Formula, System, Method, Remark, "log10 of the net rate per site in s⁻¹ at 150 °C, ignoring competing reactions", "log10 of the net rate per site in s⁻¹ at 250 °C, ignoring competing reactions", "log10 of the net rate per site in s⁻¹ at 350 °C, ignoring competing reactions"
amorphous SiO₂ film surface with an areal OH density of 4.1/nm², "reaction Ru(dmbd)(CO)3 → Ru(dmbd)(CO)2* + CO (Ru(dmbd)(CO)3 = tricarbonyl(2,3-dimethylbutadiene)ruthenium) at a full inhibitor layer of butylphosphonic acid (bound by BuPO3H2 + OH* → PC4H10O3* + H2O; 3.4 per nm²), less one molecule per cell,, supercell area 1.45 nm², p_gas = 10 Pa", transition-state theory on r2SCAN+rVV10, "not checked against measurements; a spectator ligand has slipped on or left its metal; from a constrained structure, not a true saddle; one patch of a glass that a learned potential made; the constraint may raise the top; the slab has a lower form; the true top may be higher; with estimated vibrations", -26.7, -21.8, -18.4